Formula; System; Functional; Remark; Charge state with minimum formation energy at the Si₀.₇₅Ge₀.₂₅ VBM [e]; Thermodynamically stable charge state at E_F = E_CBM in Si₀.₇₅Ge₀.₂₅ [e]
interstitial H near the interface of pseudomorphic Si on Si0.75Ge0.25(001); 6.8 Å into the Si from interface 1, bonded to 2 Si at charge +1, bonded to 1 Si at charge -1; HSE06; "one site in one model; shallow levels aren't counted; its depth differs with its charge"; 1; -1
interstitial O at the interface between SiO₂ and Si₀.₇₅Ge₀.₂₅(001) strained to the Si lattice; 2.4 Å from interface 1 in a-SiO₂, bonded to 2 Si for q = 0 and to 2 Si for q = -2; HSE06; "one site in one model; shallow levels aren't counted; the defect moves or rebonds away from this site; its depth differs with its charge"; 0.00; -2